[LDA (VWN)] tetragonal TaIrCo2 in P4/mmm, at 10 GPa: computed band gap = 0.00 eV
[HSE06@PBE] monoclinic SiO2 in C2/c: computed band gap = 7.50 eV [observed: SiO2 (phase not stated): band gap 9.0 eV (300 K)]
[DFT (PBE)] tetragonal ordered Ta0.5Nb0.5Co3 in P4/mmm, +0.8% biaxial strain in the (001) plane: computed band gap = 0.00 eV
[r2SCAN meta-GGA] Na3As-type Na3Sb, at 8 GPa: computed band gap = 1.72 eV [observed: Na3Sb (hexagonal, Na3As type, P63/mmc): band gap 1.1 eV (n-type)]
[DFT (PBEsol)] Mg2CdCaSe4 in Cm, on the lattice of Mg2CdCaS4: computed band gap = 1.83 eV
[HSE06@PBE] orthorhombic NaMgHBr2 in Pmmm: computed band gap = 4.77 eV
[PW91] orthorhombic Cu3TaSe2S2 in Cmm2, +2% biaxial strain in the (001) plane: computed band gap = 1.60 eV
[GFN1-xTB (tight binding)] trigonal TiMoS2Se2 in P3m1 (remark: doubtful: it relaxed to a cell whose proportions differ from the given one's by over 8%): computed band gap = 0.08 eV
[DFT (PBEsol)] Cd6Se5Te in R3, +2% uniaxial strain along [0001]: computed band gap = 0.41 eV
[DFT (PBE)] monoclinic NaMgBO3 in C2/c, +1% uniaxial strain along [100], other dimensions held: computed band gap = 3.57 eV
[DFT (PBE)] cubic Hg3PO4Cl in P213: computed band gap = 2.81 eV
[HSE06@PBE] AlN, +0.8% uniaxial strain along [11-20]: computed band gap = 5.48 eV [observed: unstrained AlN (wurtzite, P63mc): band gap 6.02 eV (298 K)]
[DFT (PBEsol)] ilmenite MgTiO3: computed band gap = 3.59 eV [observed: band gap 3.7 eV (geikielite)]
[DFT (PBEsol)] Sr4Cl5F3 in P-43m: computed band gap = 5.14 eV
[PW91] tetragonal Pb2ZrNbO6 in P4/mmm, +1% uniaxial strain along [001]: computed band gap = 0.00 eV
[r2SCAN meta-GGA] AuCu3-type YIn3 in Pm-3m: computed band gap = 0.00 eV [observed: band gap 0 eV (L1_2, a metal, no gap)]
[PBE+D3(BJ)] orthorhombic GaB5N4P2 in Amm2, at 3 GPa: computed band gap = 0.69 eV
[DFT (PBEsol)] tetragonal Co4Hf4Si7 in I4/mmm, -1% uniaxial strain along [001]: computed band gap = 0.00 eV
[optB88-vdW] monoclinic K2CoI4 in P21/m, +1.6% biaxial strain in the (001) plane: computed band gap = 0.60 eV
[r²SCAN+rVV10] Al2B2N3P in P-6m2 (remark: doubtful: the gap is so narrow that the bands may be crossed or inverted): computed band gap = 0.13 eV
[DFT (PBE)] monoclinic BeCd2ZnSe4 in Pm, +1.5% biaxial strain in the (100) plane, other dimensions held: computed band gap = 0.93 eV
[vdW-DF-cx] trigonal ordered WS1.5Se0.5 in P3m1: computed band gap = 0.00 eV
[DFT-LDA] trigonal Al3PAsSb in P3m1: computed band gap = 0.52 eV
[HSE06@PBE] ordered Hf0.8Zr0.2S2, ultrathin sheet, +3% uniaxial strain in its plane, at right angles to a shortest lattice vector: computed band gap = 2.10 eV